Relaxed structures from a DFT study of these cases:
- C on N's site with added H near the interface of Al2O3 on GaN(0001)
- C on N's site near the interface of Al2O3 on GaN(0001)

They can include metastable forms and reference structures, such as a clean host or a free molecule. Learned potentials proposed many of the starting structures, and made any amorphous part.

A periodic cell (Al52CGa75H5N74O79, charge +1, net moment 1 μB), relaxed in r2SCAN:
286
Lattice="11.4785 0 0 -0.4415 11.47 0 -0.3313 -0.3754 23.6772" pbc="T T T"
N 7.832 5.5 0.022
N 0.783 10.091 0.025
N 8.716 2.454 0.087
N 2.514 4.004 0.071
N 10.928 4.786 0.102
N 6.948 8.556 0.146
N 6.524 0.172 0.225
N 0.332 1.683 0.168
N 4.729 6.264 0.162
N 1.666 7.061 0.235
N 3.891 9.366 0.183
N 10.026 7.842 0.27
N 9.144 10.893 0.277
Ga 5.147 1.484 0.662
Ga 2.15 2.195 0.691
Ga 10.457 2.993 0.714
Ga 7.338 3.739 0.653
Ga 4.297 4.47 0.743
Ga 2.532 10.627 0.733
Ga 8.284 0.732 0.834
Ga 1.205 5.238 0.766
Ga 9.544 6.017 0.755
Ga 6.533 6.755 0.758
Ga 3.462 7.575 0.8
Ga 0.324 8.361 0.803
Ga 5.654 9.829 0.817
Ga 10.957 11.336 0.782
Ga 8.668 9.088 0.87
N 5.176 1.441 2.659
N 2.107 2.204 2.671
N 10.48 2.939 2.671
N 7.385 3.73 2.663
N 4.29 4.493 2.717
N 1.189 5.241 2.716
N 9.567 6.034 2.707
N 6.503 6.795 2.724
N 3.415 7.562 2.741
N 0.332 8.336 2.736
N 2.531 10.622 2.706
N 10.948 11.375 2.731
N 8.276 0.69 2.766
N 8.709 9.097 2.799
N 5.636 9.856 2.757
Ga 10.871 4.727 3.236
Ga 3.427 0.934 3.335
Ga 0.35 1.697 3.338
Ga 8.712 2.479 3.349
Ga 5.631 3.213 3.314
Ga 2.529 3.982 3.349
Ga 7.808 5.504 3.337
Ga 6.499 0.185 3.357
Ga 4.737 6.28 3.351
Ga 1.63 7.036 3.372
Ga 10.045 7.808 3.362
Ga 6.944 8.572 3.393
Ga 3.858 9.354 3.363
Ga 0.787 10.108 3.387
Ga 9.173 10.889 3.381
N 10.736 4.741 5.214
N 6.535 0.19 5.311
N 3.436 0.926 5.301
N 0.365 1.705 5.307
N 8.763 2.478 5.313
N 5.674 3.205 5.282
N 2.602 3.934 5.33
H 0.062 5.372 5.263
N 7.795 5.524 5.296
N 4.753 6.292 5.314
C 1.671 7.007 5.343
N 10.054 7.812 5.327
N 6.971 8.595 5.342
N 3.894 9.379 5.32
N 0.783 10.114 5.341
N 9.194 10.891 5.336
Ga 5.196 1.438 5.95
Ga 7.423 3.733 5.946
Ga 4.394 4.48 5.928
Ga -0.085 -0.072 5.99
Ga 8.298 0.693 5.956
Ga 2.123 2.172 5.992
Ga 10.525 2.943 5.98
Ga 9.507 6.069 5.97
Ga 6.511 6.816 5.956
Ga 3.446 7.617 5.979
Ga 0.328 8.348 6.001
Ga 8.741 9.115 5.971
Ga 5.651 9.889 5.962
Ga 2.553 10.626 5.976
Ga 1.663 5.312 6.214
N -0.056 -0.092 7.945
N 8.316 0.673 7.908
N 5.193 1.448 7.896
N 2.118 2.189 7.949
N 10.546 2.958 7.929
N 7.437 3.739 7.894
N 4.333 4.508 7.875
N 9.622 6.02 7.906
N 6.558 6.815 7.897
N 3.459 7.583 7.934
N 8.783 9.091 7.918
N 5.654 9.887 7.907
N 2.55 10.623 7.925
N 0.361 8.312 7.953
N 1.273 5.237 8.062
Ga 8.758 2.453 8.542
Ga 5.663 3.228 8.511
Ga 4.791 6.299 8.511
Ga 6.994 8.618 8.523
Ga 6.536 0.206 8.56
Ga 3.447 0.919 8.598
Ga 0.37 1.668 8.645
Ga 2.629 3.93 8.622
Ga 10.916 4.746 8.588
Ga 7.854 5.524 8.569
Ga 1.708 7.084 8.629
Ga 10.074 7.785 8.597
Ga 3.892 9.372 8.561
Ga 0.811 10.092 8.626
Ga 9.212 10.881 8.581
N 5.655 3.254 10.43
N 4.802 6.317 10.426
N 7.009 8.665 10.45
N 6.513 0.25 10.503
N 3.419 0.922 10.547
N 8.764 2.454 10.474
N 7.835 5.532 10.522
N 10.088 7.751 10.543
N 3.876 9.38 10.494
N 9.238 10.885 10.522
N 0.367 1.638 10.634
N 2.633 3.964 10.554
N 10.896 4.745 10.553
N 1.718 7.034 10.588
N 0.82 10.02 10.583
Ga 1.246 5.213 11.02
Ga 7.415 3.717 11.057
Ga 4.411 4.555 11.098
Ga 6.533 6.869 11.084
Ga 3.516 7.591 11.106
Ga 8.79 9.112 11.1
Ga 5.657 9.926 11.073
Ga 8.303 0.671 11.18
Ga 5.172 1.52 11.173
Ga 2.147 2.2 11.242
Ga 10.493 2.929 11.154
Ga 2.558 10.611 11.224
Ga 9.553 6.019 11.288
Ga 0.353 8.242 11.276
Ga -0.496 11.273 11.308
H 8.35 0.613 12.711
O 1.104 5.033 12.844
O 6.605 7.39 12.84
O 4.811 1.942 12.934
O 7.33 3.366 12.874
O 4.8 4.787 12.929
O 3.9 7.51 12.9
O 9.092 8.967 12.924
O 5.357 10 12.883
O 1.834 2.453 13.068
O 10.399 3.008 13.082
O 9.048 6.132 13.135
O -0.234 10.716 13.096
O 2.57 10.841 13.1
O 0.235 7.86 13.171
Al 8.16 7.679 13.676
Al 5.61 3.308 13.751
Al 0.504 3.601 13.806
Al 5.315 8.384 13.818
Al 8.732 2.903 13.892
Al 4.041 6.069 13.931
Al 0.845 6.383 13.95
Al 4.182 10.892 13.939
Al 10.581 9.213 14.083
Al 1.141 11.155 14.32
Al 2.828 2.413 14.56
O 8.65 1.33 14.751
O -0.287 5.232 14.827
O 2.437 6.2 14.763
Al 9.344 5.734 14.92
O 6.974 8.626 14.858
O 5.527 0.481 15.011
O 4.116 3.604 14.994
O 4.262 9.423 14.974
O 5.094 6.861 15.07
O 9.65 7.626 15.102
O 0.412 0.795 15.18
O 3.031 0.752 15.23
O 6.653 2.982 15.227
O 8.981 4.016 15.19
O 0.712 9.636 15.235
O 9.443 10.249 15.221
Al 10.14 0.506 15.376
O 1.348 3.161 15.377
Al 7.02 1.178 15.594
O 7.536 5.946 15.652
Al 7.96 9.648 15.952
Al 6.509 7.323 16.136
Al 7.459 4.227 16.29
Al 4.493 0.846 16.501
Al 2.424 6.501 16.511
Al 0.612 1.982 16.646
Al -0.154 5.069 16.633
O 7.249 11.101 16.563
Al 4.339 3.97 16.725
Al 4.073 9.165 16.664
O 10.316 1.447 16.849
O 2.589 8.225 16.846
O 0.743 6.512 16.885
Al 0.976 9.104 16.891
O 9.734 5.827 16.963
Al 9.621 7.612 17.023
O 7.971 8.275 17.087
O 6.137 1.449 17.207
O 3.801 2.375 17.27
O 5.915 4.535 17.362
O 3.22 5.216 17.415
O 5.329 8.063 17.353
O 10.765 8.906 17.434
O -0.019 3.563 17.518
O 3.971 10.76 17.46
O 8.493 3.828 17.776
Al 9.544 2.465 18.033
Al 7.132 0.377 18.083
O 1.505 1.405 18.126
O 1.55 9.862 18.474
Al 9.049 5.366 18.698
O 8.478 1.197 18.765
Al 3.271 2.321 18.954
O 9.689 7.226 19.004
Al 5.061 7.683 19.064
Al 10.26 9.312 19.113
Al 1.522 -0.017 19.208
Al 5.874 4.644 19.19
O 5.894 10.802 19.254
O -0.641 11.027 19.304
Al 0.296 3.471 19.389
O 2.118 3.682 19.353
Al 2.914 5.323 19.371
O 4.633 6.018 19.423
O 3.737 8.818 19.428
O 8.669 10.128 19.351
Al 4.081 10.66 19.359
O 10.55 2.2 19.506
O 10.687 4.96 19.471
O 1.66 6.647 19.453
O 3.384 0.609 19.601
Al 1.933 8.45 19.647
Al 9.85 0.504 19.675
O 4.783 3.28 19.657
O 7.516 5.217 19.699
Al -0.205 6.673 19.816
O 6.487 8.099 19.938
Al 7.101 9.692 19.863
O 0.103 8.511 20.077
O 1.567 -0.274 21.136
O 6.702 2.08 21.33
O 0.519 3.619 21.313
O 3.024 5.142 21.3
O 3.968 10.627 21.327
O 9.306 0.633 21.407
Al 5.215 2.942 21.533
O 5.784 4.77 21.523
O 2.027 8.652 21.469
O 3.391 2.289 21.552
O 8.936 3.858 21.568
Al 7.579 5.135 21.631
O 10.775 6.329 21.557
O 7.227 9.762 21.635
Al 3.154 0.461 21.669
O 8.005 6.922 21.719
O 4.816 7.644 21.744
O 10.012 9.273 21.73
Al 0.463 9.596 21.752
Al 8.321 2.132 21.873
Al 2.22 3.643 21.854
Al 10.585 4.524 21.885
Al 6.617 8.072 21.88
Al 4.46 5.898 21.972
Al 3.652 9.007 22.002
Al 9.612 7.536 22.12
Al 8.75 10.483 22.134
H -0.001 1.274 22.824
H 6.226 -0.234 22.88
H 1.335 6.713 22.892
N 3.08 0.512 23.649
N 5.243 2.866 23.648

A periodic cell (Al52CGa75H5N74O79, charge +1, net moment 1 μB), relaxed in r2SCAN:
286
Lattice="11.4785 0 0 -0.4415 11.47 0 -0.3313 -0.3754 23.6772" pbc="T T T"
N 7.86 5.499 0.041
N 0.798 10.1 0.021
N 8.73 2.456 0.097
N 2.526 3.998 0.066
N 10.944 4.782 0.102
N 6.967 8.552 0.148
N 6.539 0.179 0.218
N 0.333 1.69 0.172
N 4.749 6.264 0.16
N 3.914 9.378 0.168
N 1.685 7.06 0.269
N 10.046 7.832 0.288
N 9.152 10.887 0.277
Ga 5.161 1.488 0.662
Ga 2.158 2.183 0.678
Ga 10.463 3.003 0.743
Ga 7.351 3.738 0.663
Ga 4.308 4.469 0.737
Ga 1.217 5.229 0.746
Ga 2.55 10.63 0.724
Ga 8.298 0.732 0.836
Ga 9.576 6.002 0.789
Ga 6.555 6.75 0.764
Ga 3.498 7.589 0.774
Ga 0.339 8.376 0.793
Ga 5.68 9.836 0.802
Ga 10.96 11.344 0.773
Ga 8.686 9.083 0.879
N 5.188 1.446 2.66
N 2.112 2.14 2.654
N 10.462 2.93 2.699
N 7.393 3.732 2.672
N 4.294 4.492 2.709
N 1.156 4.996 2.685
N 9.616 6.016 2.749
N 6.522 6.789 2.731
N 3.502 7.62 2.709
N 0.332 8.412 2.726
N 5.689 9.875 2.745
N 2.55 10.611 2.704
N 10.931 11.397 2.721
N 8.285 0.684 2.766
N 8.734 9.084 2.807
Ga 3.447 0.919 3.34
Ga 5.643 3.22 3.328
H 1.366 5.761 3.319
Ga 6.518 0.201 3.365
Ga 0.339 1.703 3.353
Ga 8.701 2.466 3.367
Ga 2.591 3.859 3.365
Ga 10.841 4.673 3.397
Ga 7.831 5.502 3.355
Ga 4.756 6.272 3.36
Ga 10.068 7.8 3.392
Ga 6.968 8.566 3.401
Ga 3.942 9.419 3.369
Ga 0.776 10.201 3.398
Ga 9.17 10.883 3.393
Ga 1.803 7.544 3.498
N 6.523 0.192 5.315
N 3.427 0.936 5.3
N 0.342 1.693 5.313
N 8.729 2.465 5.324
N 5.638 3.232 5.291
N 2.539 3.955 5.312
N 10.912 4.718 5.338
N 7.844 5.519 5.309
N 4.752 6.296 5.312
C 1.671 7.034 5.324
N 10.073 7.807 5.342
N 6.973 8.59 5.346
N 3.896 9.382 5.321
N 0.784 10.127 5.344
N 9.186 10.881 5.344
Ga 4.303 4.502 5.933
Ga 11.381 -0.071 6.008
Ga 8.286 0.684 5.972
Ga 5.186 1.454 5.953
Ga 2.098 2.185 5.988
Ga 10.492 2.946 5.995
Ga 7.402 3.738 5.956
Ga 1.204 5.244 5.979
Ga 9.609 6.019 5.976
Ga 6.534 6.802 5.959
Ga 3.457 7.606 6
Ga 0.329 8.36 6.043
Ga 8.745 9.1 5.985
Ga 5.654 9.889 5.974
Ga 2.554 10.637 5.986
N 8.296 0.666 7.919
N 5.176 1.451 7.896
N 2.095 2.194 7.94
N 10.515 2.945 7.948
N 7.414 3.738 7.902
N 4.31 4.513 7.871
N 9.608 6.02 7.919
N 6.543 6.814 7.896
N 3.441 7.585 7.932
N 8.768 9.089 7.927
N 5.638 9.885 7.913
N 2.537 10.629 7.929
N -0.073 -0.096 7.955
N 1.211 5.249 7.96
N 0.342 8.324 7.971
Ga 5.633 3.235 8.511
Ga 4.775 6.294 8.505
Ga 6.979 8.615 8.528
Ga 6.514 0.207 8.568
Ga 3.426 0.934 8.596
Ga 0.349 1.669 8.647
Ga 8.735 2.449 8.554
Ga 2.568 3.975 8.551
Ga 10.904 4.742 8.591
Ga 7.844 5.524 8.567
Ga 1.68 7.046 8.582
Ga 10.059 7.781 8.607
Ga 3.871 9.374 8.566
Ga 0.798 10.094 8.64
Ga 9.196 10.879 8.593
N 5.632 3.256 10.432
N 4.785 6.32 10.42
N 6.489 0.252 10.509
N 3.4 0.927 10.545
N 8.74 2.451 10.487
N 2.602 3.975 10.508
N 7.816 5.533 10.523
N 6.992 8.665 10.454
N 3.857 9.38 10.496
N 9.22 10.886 10.533
N 0.347 1.636 10.635
N 10.875 4.743 10.56
N 1.699 7.029 10.561
N 10.07 7.752 10.551
N 0.806 10.023 10.592
Ga 1.225 5.216 11.011
Ga 7.392 3.719 11.058
Ga 4.377 4.556 11.079
Ga 6.514 6.867 11.083
Ga 3.491 7.588 11.096
Ga 8.774 9.111 11.107
Ga 5.639 9.925 11.073
Ga 8.28 0.669 11.189
Ga 5.148 1.524 11.177
Ga 2.126 2.215 11.217
Ga 10.474 2.928 11.154
Ga 2.542 10.616 11.225
Ga 9.536 6.018 11.288
Ga 0.342 8.238 11.264
Ga -0.51 11.274 11.315
H 8.314 0.602 12.721
O 1.104 5.035 12.839
O 6.59 7.389 12.841
O 4.791 1.945 12.946
O 7.318 3.371 12.878
O 4.778 4.784 12.915
O 3.885 7.508 12.894
O 9.079 8.967 12.93
O 5.344 9.999 12.885
O 1.833 2.46 13.051
O 10.394 3.008 13.085
O 9.035 6.133 13.138
O -0.246 10.716 13.103
O 2.562 10.842 13.101
O 0.229 7.86 13.166
Al 5.604 3.315 13.748
Al 8.146 7.676 13.674
Al 0.507 3.599 13.797
Al 5.3 8.383 13.814
Al 8.727 2.906 13.892
Al 4.03 6.066 13.923
Al 0.842 6.385 13.943
Al 4.173 10.895 13.942
Al 10.574 9.209 14.081
Al 1.136 11.15 14.318
Al 2.839 2.411 14.534
O 8.652 1.333 14.753
O -0.288 5.238 14.827
O 2.43 6.201 14.764
Al 9.342 5.737 14.917
O 6.968 8.624 14.86
O 5.532 0.476 15.012
O 4.116 3.612 14.992
O 4.252 9.421 14.974
O 5.085 6.858 15.066
O 9.651 7.626 15.105
O 0.416 0.792 15.182
O 3.038 0.755 15.226
O 6.649 2.983 15.228
O 8.979 4.019 15.191
O 0.714 9.631 15.236
O 9.443 10.249 15.225
Al 10.143 0.507 15.375
O 1.355 3.157 15.366
Al 7.022 1.179 15.593
O 7.535 5.948 15.653
Al 7.959 9.646 15.95
Al 6.503 7.321 16.131
Al 7.461 4.227 16.29
Al 4.496 0.848 16.499
Al 2.423 6.499 16.511
Al 0.621 1.985 16.639
Al -0.153 5.072 16.63
O 7.252 11.1 16.562
Al 4.342 3.973 16.722
Al 4.073 9.164 16.663
O 10.322 1.453 16.846
O 0.746 6.51 16.896
O 2.591 8.222 16.854
Al 0.978 9.101 16.891
O 9.735 5.828 16.97
Al 9.622 7.613 17.021
O 7.972 8.276 17.09
O 6.142 1.448 17.209
O 3.809 2.378 17.273
O 5.918 4.537 17.363
O 3.225 5.219 17.42
O 5.329 8.06 17.353
O 10.769 8.904 17.437
O -0.006 3.568 17.518
O 3.975 10.759 17.459
O 8.496 3.826 17.779
Al 9.546 2.462 18.033
Al 7.138 0.374 18.08
O 1.508 1.408 18.125
O 1.557 9.862 18.475
Al 9.057 5.365 18.7
O 8.485 1.191 18.767
Al 3.287 2.323 18.957
O 9.698 7.226 19.012
Al 5.071 7.68 19.064
Al 10.267 9.307 19.115
Al 1.528 -0.015 19.204
Al 5.888 4.642 19.187
O 5.903 10.796 19.25
O -0.633 11.025 19.307
Al 0.306 3.467 19.385
O 2.131 3.681 19.363
Al 2.923 5.325 19.371
O 4.644 6.015 19.431
O 3.747 8.816 19.435
O 8.679 10.125 19.362
Al 4.089 10.66 19.353
O 10.555 2.2 19.505
O 10.693 4.956 19.482
O 1.668 6.646 19.459
O 3.393 0.611 19.598
Al 1.941 8.45 19.646
Al 9.858 0.502 19.678
O 4.802 3.277 19.663
O 7.526 5.215 19.704
Al -0.196 6.671 19.82
O 6.499 8.093 19.937
Al 7.108 9.688 19.861
O 0.113 8.512 20.081
O 1.579 -0.273 21.133
O 6.717 2.071 21.339
O 0.53 3.611 21.314
O 3.035 5.143 21.305
O 3.982 10.631 21.318
O 9.319 0.63 21.413
Al 5.233 2.938 21.537
O 5.802 4.766 21.535
O 2.038 8.652 21.47
O 3.408 2.287 21.551
O 8.946 3.854 21.573
Al 7.595 5.131 21.638
O 10.793 6.326 21.567
O 7.232 9.758 21.635
Al 3.168 0.461 21.66
O 8.021 6.917 21.727
O 4.832 7.642 21.745
O 10.022 9.263 21.742
Al 0.473 9.597 21.746
Al 2.233 3.639 21.845
Al 8.335 2.128 21.883
Al 10.596 4.518 21.881
Al 6.632 8.067 21.88
Al 4.478 5.895 21.967
Al 3.669 9.01 21.985
Al 9.627 7.527 22.134
Al 8.757 10.476 22.132
H -0.019 1.298 22.827
H 6.241 -0.218 22.873
H 1.344 6.698 22.923
N 3.097 0.511 23.642
N 5.258 2.868 23.65

A periodic cell (Al52CGa75H5N74O79, charge +1, net moment 1 μB), relaxed in r2SCAN:
286
Lattice="11.4785 0 0 -0.4415 11.47 0 -0.3313 -0.3754 23.6772" pbc="T T T"
N 7.852 5.49 0.038
N 0.788 10.086 0.03
N 8.73 2.45 0.106
N 2.525 3.989 0.058
N 10.935 4.776 0.097
N 6.532 0.165 0.232
N 0.329 1.681 0.187
N 4.746 6.253 0.158
N 1.676 7.052 0.233
N 6.955 8.548 0.151
N 3.899 9.361 0.181
N 10.03 7.826 0.283
N 9.148 10.884 0.283
Ga 5.152 1.476 0.666
Ga 2.153 2.184 0.688
Ga 7.346 3.731 0.665
Ga 4.305 4.459 0.736
Ga 1.211 5.219 0.746
Ga 2.538 10.617 0.738
Ga 8.292 0.727 0.844
Ga 10.465 3.003 0.753
Ga 9.568 5.997 0.787
Ga 6.549 6.743 0.763
Ga 3.48 7.566 0.789
Ga 0.329 8.354 0.803
Ga 5.661 9.822 0.819
Ga 10.959 11.331 0.789
Ga 8.675 9.079 0.878
N 5.178 1.433 2.663
N 2.109 2.186 2.667
N 10.493 2.962 2.712
N 7.39 3.723 2.672
N 4.302 4.482 2.707
N 1.211 5.21 2.685
N 9.608 6.01 2.746
N 6.526 6.781 2.729
N 3.435 7.547 2.727
N 0.341 8.321 2.736
N 2.534 10.605 2.714
N 10.948 11.367 2.738
N 8.281 0.686 2.776
N 8.716 9.087 2.807
N 5.642 9.848 2.762
Ga 3.427 0.922 3.338
Ga 0.349 1.692 3.349
Ga 5.635 3.207 3.324
Ga 2.545 3.96 3.341
Ga 4.758 6.264 3.345
Ga 1.65 6.976 3.285
Ga 6.502 0.18 3.363
Ga 8.721 2.479 3.362
Ga 10.933 4.737 3.368
Ga 7.837 5.491 3.35
Ga 10.054 7.798 3.378
Ga 6.951 8.562 3.4
Ga 3.867 9.337 3.366
Ga 0.782 10.097 3.395
Ga 9.173 10.881 3.393
H 1.951 8.132 4.956
N 6.52 0.187 5.316
N 3.417 0.932 5.303
N 0.345 1.701 5.311
N 8.743 2.475 5.323
N 5.641 3.218 5.29
N 2.537 3.994 5.309
N 10.951 4.761 5.33
N 7.854 5.507 5.307
N 4.793 6.271 5.307
C 1.678 7.126 5.297
N 10.019 7.813 5.338
N 6.955 8.589 5.347
N 3.876 9.349 5.334
N 9.18 10.887 5.346
N 0.764 10.105 5.354
Ga 5.18 1.445 5.949
Ga 4.317 4.492 5.926
Ga 11.381 -0.065 5.997
Ga 8.286 0.692 5.964
Ga 2.099 2.206 5.973
Ga 10.509 2.974 5.978
Ga 7.402 3.734 5.952
Ga 1.23 5.28 5.979
Ga 9.607 6.022 5.968
Ga 6.554 6.793 5.957
Ga 3.534 7.545 6.031
Ga 8.718 9.11 5.982
Ga 5.635 9.885 5.965
Ga 2.538 10.628 5.985
Ga 0.24 8.351 6.064
N 8.295 0.673 7.915
N 5.174 1.45 7.894
N 2.096 2.207 7.932
N 10.521 2.96 7.937
N 7.414 3.739 7.9
N 4.315 4.513 7.869
N 1.222 5.276 7.947
N 9.608 6.025 7.917
N 6.548 6.814 7.899
N 3.451 7.578 7.95
N 8.761 9.095 7.929
N 5.634 9.887 7.91
N 2.53 10.629 7.931
N -0.076 -0.087 7.951
N 0.327 8.328 7.988
Ga 8.741 2.455 8.546
Ga 5.636 3.231 8.509
Ga 2.573 3.984 8.546
Ga 4.787 6.286 8.52
Ga 6.975 8.617 8.53
Ga 6.515 0.208 8.563
Ga 3.422 0.937 8.59
Ga 0.35 1.677 8.637
Ga 10.91 4.754 8.584
Ga 7.848 5.522 8.568
Ga 1.679 7.064 8.589
Ga 10.047 7.785 8.62
Ga 3.87 9.378 8.566
Ga 0.789 10.1 8.64
Ga 9.194 10.884 8.59
N 5.632 3.256 10.43
N 4.788 6.319 10.429
N 6.49 0.254 10.506
N 3.398 0.93 10.54
N 8.743 2.455 10.479
N 2.6 3.981 10.503
N 7.818 5.533 10.524
N 6.988 8.668 10.456
N 3.855 9.383 10.496
N 9.22 10.889 10.531
N 0.346 1.64 10.627
N 10.879 4.748 10.552
N 1.699 7.036 10.565
N 10.064 7.754 10.559
N 0.802 10.026 10.593
Ga 1.225 5.222 11.013
Ga 7.392 3.72 11.057
Ga 4.377 4.555 11.083
Ga 6.517 6.869 11.089
Ga 3.492 7.592 11.099
Ga 8.769 9.117 11.113
Ga 5.636 9.929 11.077
Ga 8.28 0.675 11.185
Ga 5.146 1.524 11.175
Ga 2.123 2.219 11.211
Ga 10.476 2.934 11.15
Ga 2.538 10.62 11.225
Ga 9.536 6.019 11.293
Ga 0.338 8.243 11.271
Ga -0.512 11.28 11.317
H 8.318 0.609 12.716
O 1.1 5.037 12.838
O 6.592 7.39 12.845
O 4.787 1.942 12.942
O 7.316 3.366 12.874
O 4.777 4.782 12.918
O 3.888 7.512 12.894
O 9.076 8.97 12.934
O 5.341 10.004 12.886
O 1.833 2.462 13.044
O 10.392 3.009 13.08
O 9.036 6.131 13.14
O -0.249 10.718 13.103
O 2.557 10.838 13.099
O 0.226 7.858 13.168
Al 8.148 7.676 13.682
Al 5.601 3.31 13.751
Al 0.505 3.599 13.797
Al 5.301 8.388 13.819
Al 8.724 2.904 13.892
Al 4.033 6.069 13.923
Al 0.84 6.385 13.947
Al 4.167 10.899 13.946
Al 10.571 9.209 14.087
Al 1.134 11.144 14.322
Al 2.839 2.404 14.529
O 8.651 1.329 14.749
O -0.287 5.232 14.828
O 2.432 6.199 14.76
Al 9.342 5.734 14.922
O 6.965 8.627 14.862
O 5.532 0.479 15.013
O 4.116 3.601 14.993
O 4.252 9.425 14.976
O 5.085 6.861 15.067
O 9.644 7.626 15.105
O 3.041 0.746 15.218
O 0.417 0.786 15.188
O 6.651 2.98 15.225
O 8.974 4.018 15.188
O 0.708 9.623 15.235
O 9.441 10.251 15.229
Al 10.143 0.508 15.378
O 1.358 3.15 15.358
Al 7.022 1.177 15.595
O 7.531 5.947 15.655
Al 7.957 9.646 15.953
Al 6.501 7.322 16.135
Al 7.455 4.226 16.289
Al 4.496 0.846 16.502
Al 2.426 6.503 16.506
Al 0.622 1.989 16.642
Al -0.149 5.081 16.634
O 7.248 11.1 16.565
Al 4.333 3.967 16.724
Al 4.073 9.166 16.666
O 10.318 1.468 16.84
O 2.594 8.223 16.849
O 0.741 6.534 16.873
Al 0.971 9.083 16.89
O 9.734 5.826 16.964
Al 9.615 7.611 17.027
O 7.966 8.274 17.091
O 6.141 1.45 17.21
O 3.802 2.372 17.275
O 5.911 4.531 17.362
O 3.214 5.215 17.416
O 5.326 8.059 17.355
O 10.758 8.905 17.437
O 0.015 3.577 17.514
O 3.974 10.76 17.462
O 8.492 3.825 17.775
Al 9.532 2.456 18.036
Al 7.13 0.371 18.084
O 1.504 1.403 18.127
O 1.548 9.852 18.473
Al 9.052 5.362 18.699
O 8.479 1.186 18.768
Al 3.285 2.316 18.962
O 9.688 7.219 19.006
Al 5.064 7.677 19.066
Al 10.263 9.311 19.116
Al 1.525 -0.022 19.204
Al 5.881 4.636 19.189
O 5.897 10.794 19.256
O -0.638 11.026 19.306
Al 0.303 3.466 19.382
O 2.131 3.675 19.366
Al 2.916 5.322 19.372
O 4.638 6.01 19.424
O 3.739 8.812 19.431
O 8.674 10.124 19.363
Al 4.084 10.653 19.361
O 10.55 2.2 19.499
O 10.69 4.954 19.47
O 1.658 6.642 19.452
O 3.386 0.6 19.6
Al 1.934 8.446 19.648
Al 9.854 0.502 19.682
O 4.801 3.266 19.662
O 7.521 5.21 19.702
Al -0.207 6.668 19.821
O 6.491 8.093 19.94
Al 7.104 9.687 19.867
O 0.103 8.506 20.081
O 1.572 -0.283 21.137
O 6.716 2.063 21.343
O 0.524 3.61 21.309
O 3.031 5.138 21.3
O 3.973 10.621 21.327
O 9.318 0.628 21.416
O 3.403 2.277 21.549
Al 5.229 2.929 21.538
O 5.795 4.759 21.53
O 2.03 8.645 21.471
O 8.94 3.848 21.57
Al 7.588 5.126 21.638
O 10.776 6.319 21.561
O 7.23 9.756 21.64
Al 3.158 0.452 21.67
O 8.007 6.913 21.726
O 4.822 7.637 21.745
O 10.016 9.26 21.743
Al 2.228 3.633 21.84
Al 0.466 9.589 21.755
Al 8.332 2.124 21.891
Al 10.589 4.513 21.884
Al 6.621 8.065 21.884
Al 4.471 5.889 21.969
Al 3.657 9 21.999
Al 9.614 7.523 22.133
Al 8.755 10.475 22.139
H -0.023 1.283 22.842
H 6.236 -0.239 22.887
H 1.344 6.711 22.89
N 5.254 2.855 23.65
N 3.086 0.501 23.651
